DFT results

Q: What does r²SCAN give for RbW$_{31}$ (Fm$\bar{3}$m) (no spin)?
A: The D$_{calc}$ is 18.61 g/cm³, the atomization energy per atom is 7.43 eV atom⁻¹ and the density of states at the Fermi level is 0.584 per eV per atom.

Task: estimate the r²SCAN result for Cu$_{15}$Al$_{4}$Sn (P4/m).
Answer: calculated VBM–CBM gap 0.00 eV

Task: estimate the r²SCAN result for RbNdZnSe$_{3}$ (Cmcm) (remark: 4f moments left out).
Answer: net magnetization 0.00 μB/atom

Q: What does r²SCAN give for a neutral Bi vacancy in CaBi2O5 (Pbca) (Bi-rich)?
A: The formation energy E$_{f}$ is 6.28 eV.

Q: What does r²SCAN give for the (010) surface of CaTiF5 (C2/c)?
A: The E$_{surf}$ is 0.66 J/m².

Task: estimate the r²SCAN result for Ca$_{3}$Ni$_{4}$Si$_{4}$ (I$\bar{4}$3m).
Answer: net magnetization 0.00 μB/atom

Task: estimate the HSE result for CuGePS (Pca2$_{1}$).
Answer: calculated direct gap E$_{g}$^dir 1.57 eV and calculated E$_{gap}$ with SO coupling 1.27 eV

Task: estimate the r²SCAN result for Li5As4 (C2/m).
Answer: net magnetization 0.00 μB/atom

Q: What does r2SCAN+rVV10 give for AgBi$_{15}$Ge$_{16}$Te$_{48}$ (C2)?
A: The calculated VBM–CBM gap is 0.00 eV.

Q: What does HSE give for Y3AlS6 (Cmc21)?
A: The Heyd–Scuseria–Ernzerhof (HSE06) bulk modulus B is 69 GPa, the shear modulus calculated with the HSE06 hybrid functional is 32 GPa and the Young's modulus calculated with HSE06 is 84 GPa.

Task: estimate the r²SCAN result for MoZn$_{5}$ (Immm).
Answer: D$_{calc}$ 8.20 g/cm³, energy relative to competing phases 50 meV per atom, atomization energy per atom 2.17 eV atom⁻¹ and density of states at the Fermi level 0.37 per eV per atom

Task: estimate the RPBE result for the EuGe2-type BaSi$_{2}$ (01$\bar{1}$1) surface.
Answer: H adsorption energy (RPBE) -0.27 eV, N adsorption energy (RPBE) -0.37 eV and ΔE_H* − ΔE_N* (RPBE) 0.105 eV

Q: What does HSEsol give for Cs$_{12}$Pb$_{11}$AlBr$_{24}$Cl$_{12}$ (Cm)?
A: The cell volume per atom is 36.0 Å³/atom.

Q: What does vdW-DF3-opt2 give for Zr$_{5}$As$_{2}$Te$_{4}$ (R$\bar{3}$m)?
A: The formation energy from the elements is -1.03 eV atom⁻¹.

Task: estimate the r2SCAN+U result for alpha-Ni$_{2}$SiO$_{4}$.
Answer: net magnetization 0.00 μB/atom

Q: What does r2SCAN+rVV10 give for La4Pt2I (R-3m)?
A: The D$_{calc}$ is 7.59 g/cm³, the energy relative to competing phases is 73 meV per atom, the atomization energy per atom is 5.45 eV atom⁻¹ and the density of states at the Fermi level is 0.91 per eV per atom.

Q: What does r²SCAN give for chalcopyrite-type CuPN$_{2}$?
A: The cell volume per atom is 9.6 Å³/atom.

Q: What does r²SCAN give for Cs$_{2}$Ba$_{2}$(CO$_{3}$)$_{3}$ (I2$_{1}$3)?
A: The D$_{calc}$ is 4.30 g/cm³, the energy relative to competing phases is -2 meV per atom and the atomization energy per atom is 5.60 eV atom⁻¹.

Task: estimate the r2SCAN+U result for BaCaV$_{2}$O$_{7}$ (Pnma).
Answer: D$_{calc}$ 3.91 g/cm³ and energy relative to competing phases 1 meV per atom

Task: estimate the r²SCAN result for MgBeGe$_{2}$As$_{4}$ (I$\bar{4}$).
Answer: D$_{calc}$ 4.48 g/cm³, energy relative to competing phases 45 meV per atom and atomization energy per atom 3.35 eV atom⁻¹

Q: What does GGA-PBEsol give for A-site-ordered perovskite LaCu$_{3}$Ru$_{4}$O$_{12}$?
A: The cell volume per atom is 10.2 Å³/atom.

Task: estimate the r2SCAN+rVV10 result for Zn3In2S6 (P3m1).
Answer: formation energy from the elements -0.81 eV atom⁻¹

Q: What does r²SCAN give for InGa2AlO6 (Cm)?
A: The energy separation to the next conduction band at the CBM is 3.41 eV, the minimum energy spacing between the highest and second-highest valence bands near the band edge is 0.18 eV, the smallest principal effective mass of holes is 3.35 m0, the effective hole mass m$_{h}$* along the direction of largest mass is 3.42 m0, the energy separation between the VBM and the opposite-spin valence band edge is 0.00 eV and the splitting between the top two valence bands at the VBM is 0.35 eV.

Task: estimate the G0W0 from r2SCAN result for Ba$_{3}$(PSe$_{4}$)(PO$_{4}$) (P$\bar{1}$).
Answer: calculated difference between the direct and fundamental G0W0 band gaps without excitonic effects 0.00 eV

Task: estimate the r²SCAN result for Sr2PdGe (Amm2).
Answer: shear modulus μ 15 GPa and modulus of elasticity 40 GPa

In experiments on AgInSe2 (I-42d), the band gap is 1.24 eV (chalcopyrite).
Q: What does r2SCAN+rVV10 give for chalcopyrite AgInSe2 (I-42d)?
A: The calculated direct gap E$_{g}$^dir is 0.37 eV.

Task: estimate the r²SCAN result for a dilute Fe dopant in V$_{3}$GaC (Cmcm).
Answer: solution energy of Fe 0.75 eV, solution energy of Fe at the solubility limit 0.86 eV and Fe solute misfit volume ΔV -1.1 Å³

Q: What does an optimally tuned hybrid with spin-orbit coupling give for Y$_{2}$Sc$_{4}$O$_{9}$ (P$\bar{3}$c1)?
A: The calculated VBM–CBM gap is 6.73 eV.

Q: What does the study of a defect (r2SCAN+rVV10, against HSE06's band edges) give for the point defect H$_\text{i}$ in CaBiSe$_{2}$F (P4/nmm)?
A: The E$_{f}$(defect) at E$_{F}$ = (E$_{V}$ + E$_{C}$)/2 for the most favorable chemical potentials is 0.88 eV.

When Ca3Ga2N4 (C2/c) is measured, the density is 4.211 g/cm³ (α, monoclinic, X-ray density).
Q: What does r²SCAN give for Ca$_{3}$Ga$_{2}$N$_{4}$ (C2/c)?
A: The D$_{calc}$ is 4.27 g/cm³, the energy relative to competing phases is -36 meV per atom and the atomization energy per atom is 4.39 eV atom⁻¹.

Task: estimate the r2SCAN+rVV10 result for NiSi$_{8}$As$_{8}$S$_{7}$ (P1).
Answer: formation energy from the elements -0.25 eV atom⁻¹

Q: What does r2SCAN+rVV10 give for BiIn$_{2}$AsS$_{6}$ (P2$_{1}$)?
A: The cell volume per atom is 23.3 Å³/atom.